hexagonal TiSi3O8 (P-6m2), ordering with P-6m2 symmetry, 50% of pairs unlike / DFT-r2SCAN (remark: doubtful: it includes the strain energy of another functional's geometry) / E − E(P3m1 order, 50% unlike pairs): 0.244 meV atom⁻¹